We ran DFT-r2SCAN on neutral Fe_{i} in SiO2 (P1) (48 atoms per supercell) and found that its net spin magnetisation per cell is 4 μB and its largest single-site spin moment (m_max) is 3.329 μB.

We ran vdW-DF-cx on Y_{Ti} in anatase TiO2 (on 1 of 18 sublattice sites) and found that its net spin magnetisation per cell is 1 μB and its largest single-site spin moment (m_max) is 0.176 μB.

When K substituting for Y in M-YTaO4 (C2/c) (1 in 8) is calculated with DFT-r2SCAN, the net spin magnetisation per cell is 2 μB and the largest single-site spin moment (m_max) is 0.589 μB.

When In_{Ge} in MnGaGe (P4/nmm) (on 1 of 8 sublattice sites) is calculated with DFT-PBEsol (remark: doubtful), the net spin magnetisation per cell is 14.64 μB.

When Li_{Co} in Na2CoSe2 (Ibam) (on 1 of 6 sublattice sites) is calculated with DFT-HSE06 (remark: not the ground state), the net spin magnetisation per cell is 15.89 μB and the largest single-site spin moment (m_max) is 2.618 μB.

When neutral V_{Al} (next to 1 Ga and 3 Te) in ordered Ga0.75Al0.25Te0.25Se0.75 (P3m1) (64 atoms per supercell) is calculated with rVV10 (remark: doubtful: the moment doesn't fit the electron count, so bands are partly filled on this k-mesh), the net spin magnetisation per cell is 0.661 μB and the largest single-site spin moment (m_max) is 0.122 μB.

We ran HISS on neutral V_{S} (next to 2 Mo and 1 Ta) in ZrTa2MoS8 (Pmm2) (24 atoms per supercell) and found that its net spin magnetisation per cell is 2.271 μB and its largest single-site spin moment (m_max) is 0.404 μB.

When Pt substituting for Cr (site 2 of 3) in Cr2Se3 (P-31c) (1 in 16) is calculated with DFT-HSE06, the net spin magnetisation per cell is 46 μB and the largest single-site spin moment (m_max) is 3.242 μB.

We ran PBEsol+SOC on neutral V_{B} in AlBN2 (P-4m2) (32 atoms per supercell) (remark: doubtful: the cell, or its vacuum, may be too small for this result) and found that its net spin magnetisation per cell is 0.499 μB and its largest single-site spin moment (m_max) is 0.166 μB.

When Ta_{Mo} in MgMoF6 (R-3) (on 1 of 4 sublattice sites) is calculated with DFT-PBEsol, the net spin magnetisation per cell is 7 μB and the largest single-site spin moment (m_max) is 1.425 μB.

When La_{Sr} in Ba2SrCl6 (Immm) (on 1 of 4 sublattice sites) is calculated with AM05, the net spin magnetisation per cell is 1 μB and the largest single-site spin moment (m_max) is 0.721 μB.

We ran DFT-r2SCAN on neutral Sc_{Zn} (site 1 of 2) in ScZn2BiO6 (R3) (40 atoms per supercell) and found that its net spin magnetisation per cell is 1 μB and its largest single-site spin moment (m_max) is 0.175 μB.

When Pt substituting for Bi in rhombohedral BiAlO3 (R3c) (1 in 8) is calculated with DFT-r2SCAN, the net spin magnetisation per cell is 1 μB and the largest single-site spin moment (m_max) is 0.491 μB.

When a neutral He interstitial in MnZrO3 (R3c) (40-atom cell) is calculated with DFT-PBEsol, the net spin magnetisation per cell is 0.000 μB and the largest single-site spin moment (m_max) is 4.282 μB.

We ran MS-PBEl on Cd substituting for B in MnB2GeO6 (R-3) (1 in 8) and found that its net spin magnetisation per cell is 19 μB and its largest single-site spin moment (m_max) is 4.582 μB.

When As_{O} in delafossite ScCuO2 (R-3m) (doped with 7.14% arsenic) is calculated with optPBE-vdW, the net spin magnetisation per cell is 0.999 μB and the largest single-site spin moment (m_max) is 0.169 μB.

When neutral F_{i} in KBrF4 (I4/mcm) (24 atoms per supercell) is calculated with r2SCAN+D4, the net spin magnetisation per cell is 1 μB and the largest single-site spin moment (m_max) is 0.415 μB.

When Mn substituting for Fe in Zr2FePtSb2 (I-42d) (1 in 4) is calculated with r2SCAN+rVV10 (remark: doubtful), the net spin magnetisation per cell is 1 μB and the largest single-site spin moment (m_max) is 1.670 μB.

When neutral Br_{i} in ZrSe2Br2 (P-1) (30 atoms per supercell) is calculated with TASK, the net spin magnetisation per cell is 1 μB and the largest single-site spin moment (m_max) is 0.261 μB.

When Sn_{Al} in Ca2MnAlO5 (Cm) (on 1 of 4 sublattice sites) is calculated with DFT-HSE06, the net spin magnetisation per cell is 17 μB and the largest single-site spin moment (m_max) is 3.733 μB.

We ran DFT-r2SCAN on Ag_{Cd} (next to 1 S and 3 Te) in Cd3STe2 (P3m1) (doped with 8.33% silver) (remark: doubtful: the moment doesn't fit the electron count, so bands are partly filled on this k-mesh) and found that its net spin magnetisation per cell is 0.556 μB and its largest single-site spin moment (m_max) is 0.088 μB.

We ran TASK on Fe substituting for Al in ScAl2N3 (I-4m2) (1 in 10) and found that its net spin magnetisation per cell is 5 μB and its largest single-site spin moment (m_max) is 3.967 μB.

When neutral V_{N} in NaSr4B3N6 (Im-3m) (28 atoms per supercell) is calculated with r2SCAN+D3(BJ)-ATM, the net spin magnetisation per cell is 0.976 μB and the largest single-site spin moment (m_max) is 0.084 μB.

We ran r2SCAN+rVV10 on Co substituting for Al in RbAlC2O6 (R-3) (1 in 4) and found that its net spin magnetisation per cell is 4 μB and its largest single-site spin moment (m_max) is 3.066 μB.

We ran r2SCAN-L on Sb_{P} (site 2 of 2) in Cu3P2O8 (R3) (on 1 of 4 sublattice sites) (remark: not the ground state; doubtful: the moment doesn't fit the electron count, so bands are partly filled on this k-mesh) and found that its net spin magnetisation per cell is 2.912 μB and its largest single-site spin moment (m_max) is 0.581 μB.

We ran r2SCAN+rVV10 on N substituting for O (site 1 of 3) in YGaO3 (C2/c) (1 in 24) and found that its net spin magnetisation per cell is 1 μB and its largest single-site spin moment (m_max) is 0.649 μB.

We ran DFT (LDA) on neutral Mo_{Te} (site 1 of 3) in ordered MoS0.5Te1.5 (P-6m2) (48 atoms per supercell) (remark: doubtful: the moment doesn't fit the electron count, so bands are partly filled on this k-mesh) and found that its net spin magnetisation per cell is 1.376 μB and its largest single-site spin moment (m_max) is 0.940 μB.

When Rh_{Ca} in lakargiite (CaZrO3) (on 1 of 8 sublattice sites) is calculated with DFT-r2SCAN, the net spin magnetisation per cell is 3 μB and the largest single-site spin moment (m_max) is 2.124 μB.

We ran DFT-PBEsol on Ga_{Hg} in ordered Mg0.25Cd0.5Hg0.25Te (I-42m) (on 1 of 4 sublattice sites) (remark: doubtful) and found that its net spin magnetisation per cell is 0.500 μB and its largest single-site spin moment (m_max) is 0.103 μB.

When Ta substituting for Ti in AgCrTiS4 (I212121) (1 in 4) is calculated with revTPSS (remark: doubtful: the moment doesn't fit the electron count, so bands are partly filled on this k-mesh), the net spin magnetisation per cell is 11.35 μB and the largest single-site spin moment (m_max) is 2.900 μB.

We ran r2SCAN+D3(BJ) on Ra_{La} (6-fold site) in La3AgO6 (P2/m) (on 1 of 12 sublattice sites) and found that its net spin magnetisation per cell is 0.980 μB and its largest single-site spin moment (m_max) is 0.119 μB.

When Hg_{Na} (site 3 of 3) in Na3InCl6 (R3) (on 1 of 9 sublattice sites) is calculated with PBEsol+D3(BJ) (remark: doubtful: the moment doesn't fit the electron count, so bands are partly filled on this k-mesh), the net spin magnetisation per cell is 0.778 μB and the largest single-site spin moment (m_max) is 0.383 μB.